## rock-salt lead sulfide, geometry optimized from Pmmn
DFT-r2SCAN results
remark: doubtful: it includes the strain energy of another functional's geometry
E − E<sub>rocksalt</sub>: -0.66 meV/atom